{"formula": "α-cristobalite SiO2(101) with 4.9 single silanols per nm²", "case": "band of the O-H stretch of hydrogen-bonded OH bonded to Si (the highest in wavenumber of 3 such; one mode per cell) at the reacting site after the step O-H* + Si(nPr)(OMe)3 → O-Si(nPr)(OMe)2* + MeOH, 1.6 nm² cell", "xc": "r²SCAN+rVV10", "remark": "such values missed their lab check in r2SCAN+rVV10; the product may have lower forms; rough for a hydrogen-bonded group", "anharmonic wavenumber (Morse estimate) [cm-1]": 3426}
{"formula": "β-Si3N4(0001) with 6.0 NH2 and 6.0 NH per nm²", "case": "band of the N-H stretch of hydrogen-bonded NH bonded to two Si (the lower in wavenumber of 2 such; one mode per cell) at the reacting site after the step N-H* + SiMe3Cl → N-SiMe2Cl* + CH4, 1.5 nm² cell", "xc": "r²SCAN+rVV10", "remark": "such values missed their lab check in r2SCAN+rVV10; the product may have lower forms; rough for a hydrogen-bonded group", "anharmonic wavenumber (Morse estimate) [cm-1]": 2943}